Computed values

In3Ru (P4_2/mnm), -1.2% (110) biaxial strain by DFT (r2SCAN) => lattice strain perpendicular to the (110) planes 0.848 %
Co2Ga3Mn (P4/mmm), -2.4% (110) biaxial strain by DFT (r2SCAN) => lattice strain perpendicular to the (110) planes 1.694 %
YAg2Zn2 (I4/mmm), +1.2% biaxial strain in the (110) plane by DFT (r2SCAN) => lattice strain perpendicular to the (110) planes -0.920 %
BNiRh2Sc (P4/mmm), -3% (110) biaxial strain by DFT (r2SCAN) => lattice strain perpendicular to the (110) planes 2.794 %
CuMoNiTi3 (I4/mmm), +1% (110) biaxial strain by DFT (r2SCAN) => lattice strain perpendicular to the (110) planes -1.176 %
platinous sulfide (PtS) (P4_2/mmc), -0.8% (110) biaxial strain by hybrid DFT (HSE06) => lattice strain perpendicular to the (110) planes 1.312 %
Ba2Ca6La3Sr (I4mm), +3% (110) biaxial strain by DFT (r2SCAN) => lattice strain perpendicular to the (110) planes -2.774 %
RuO2 (P42/mnm), +3% biaxial strain in the (110) plane by DFT (r2SCAN) => lattice strain perpendicular to the (110) planes -1.370 %
chalcopyrite copper indium ditelluride, -1.5% (110) biaxial strain by hybrid DFT (HSE06) => lattice strain perpendicular to the (110) planes 1.152 %
tetragonal strontium acetylide (I4/mmm), +2.4% (110) biaxial strain by hybrid DFT (HSE06) => lattice strain perpendicular to the (110) planes -0.901 %
chalcopyrite CdSnAs2 (I-42d), +0.8% biaxial strain in the (110) plane by DFT-PBEsol => lattice strain perpendicular to the (110) planes -0.607 %
argutite (germanium(IV) oxide), -1% (110) biaxial strain by DFT (r2SCAN) => lattice strain perpendicular to the (110) planes 0.344 %
Ge3Si5 (P-4m2), +3.6% biaxial strain in the (110) plane by DFT-PBEsol => lattice strain perpendicular to the (110) planes -3.043 %
Al3CoNiRu (P4mm), +2% (110) biaxial strain by DFT (r2SCAN) => lattice strain perpendicular to the (110) planes -1.110 %
HgO2Rb2 (I4/mmm), -1% (110) biaxial strain by DFT-PBEsol => lattice strain perpendicular to the (110) planes 0.661 %
tetragonal perovskite strontium hafnium oxide, -0.75% (110) biaxial strain by DFT (r2SCAN) => lattice strain perpendicular to the (110) planes 0.402 %
LaAg2Al2 (I4/mmm), +1.5% biaxial strain in the (110) plane by DFT (r2SCAN) => lattice strain perpendicular to the (110) planes -1.547 %
gamma-TiCu (P4/nmm), -3% biaxial strain in the (110) plane by DFT (r2SCAN) => lattice strain perpendicular to the (110) planes 1.926 %
CaNPt (P4_2/mmc), +4.5% (110) biaxial strain by DFT (r2SCAN) => lattice strain perpendicular to the (110) planes -4.304 %
B2GaInN4 (I-42m), +1.6% (110) biaxial strain by DFT (r2SCAN) => lattice strain perpendicular to the (110) planes -0.786 %
Al5N6Sc (P-4m2), +0.8% (110) biaxial strain by DFT (r2SCAN) => lattice strain perpendicular to the (110) planes -0.926 %
strontium thioaluminate (SrAl2S4) (I422), -1.6% (110) biaxial strain by DFT (r2SCAN) => lattice strain perpendicular to the (110) planes 1.141 %
CdHg2ZnTe4 (P-4m2), +2% biaxial strain in the (110) plane by hybrid DFT (HSE06) => lattice strain perpendicular to the (110) planes -2.517 %
AlCoIrTa (R3m), -1% (110) biaxial strain by DFT (r2SCAN) => lattice strain perpendicular to the (110) planes 0.783 %
La2PdZnAs2O2 (P-4m2), +1.6% biaxial strain in the (110) plane by DFT (r2SCAN) => lattice strain perpendicular to the (110) planes -1.287 %
CSi7 (P-4m2), -1.6% (110) biaxial strain by DFT (r2SCAN) => lattice strain perpendicular to the (110) planes 1.149 %
cadmium diarsenide (CdAs2) (I4_122), -1.5% (110) biaxial strain by hybrid DFT (HSE06) => lattice strain perpendicular to the (110) planes 0.873 %
Al3AsP2 (I-4m2), +1% (110) biaxial strain by DFT-PBEsol => lattice strain perpendicular to the (110) planes -1.040 %
PdNiGe (P4/nmm), +0.75% biaxial strain in the (110) plane by DFT (r2SCAN) => lattice strain perpendicular to the (110) planes -0.632 %
CoNb2 (I4/mcm), -1.5% (110) biaxial strain by DFT (r2SCAN) => lattice strain perpendicular to the (110) planes 1.896 %
AlN2Sc (P-4m2), +2% (110) biaxial strain by DFT (r2SCAN) => lattice strain perpendicular to the (110) planes -2.892 %
tetragonal silicon(IV) sulfide, -1.6% (110) biaxial strain by DFT (r2SCAN) => lattice strain perpendicular to the (110) planes 1.454 %